[PET-OMat-S (machine-learned potential)] Ta3In2Se6 (R32): formation energy from the elements = -0.69 eV/atom
[PBEsol] antifluorite Mg2Ge, Be_Mg defect, 1 in 32: substitution energy = 1.49 eV
[r²SCAN] CdSiP2 (I-42d), Cu substituting for Cd, 1 in 8: substitution energy = 1.02 eV
[PBEsol] ZrPdGe (Pnma, orthorhombic), Sn_Ge defect, 1 in 8 (remark: doubtful: it includes the strain energy of another functional's geometry): substitution energy = 1.12 eV
[r²SCAN] LaAu6Si2 (P4/mmm, tetragonal), Ge_Si defect, 1 in 8: substitution energy = 0.25 eV
[HSE06] monoclinic ZrO2 (P2_1/c, monoclinic), (110) surface plane, 7.3 Å film: theoretical VBM–CBM gap = 5.42 eV [expt.: bulk ZrO2 (monoclinic, P21/c): band gap 5.83 eV (direct)]
[r²SCAN] Cu8Sn3 (C2/m, monoclinic): density of states N(E) averaged over approximately EF ± 0.4 eV = 0.289 states/eV per atom
[r²SCAN] yuanjiangite (AuSn), Ti_Sn defect, 12.5% Ti (remark: doubtful: the cells may be in different spin or electronic states, so their differences needn't come from the stated change): mean dopant–neighbour distance over the 6 closest atoms = 2.751 Å
[r²SCAN] Cs2CaI4 (I4/mmm, tetragonal), (100) surface plane, 15.1 Å film: surface energy per unit area = 0.13 J m⁻²
[HISS+SOC] In2AlAs2Sb (I-4m2, tetragonal), (100) surface plane, 4.3 Å film: EA = 3.43 eV
[optB88-vdW] MgLaZn (P31m, trigonal), Ga_Zn defect (next to 6 La and 3 Mg), 1 in 9 (remark: doubtful: it includes the strain energy of another functional's geometry): substitution energy = -0.70 eV
[GAM] CdCN2 (R-3m), (11-20) surface, 15.9 Å film: EA = 2.70 eV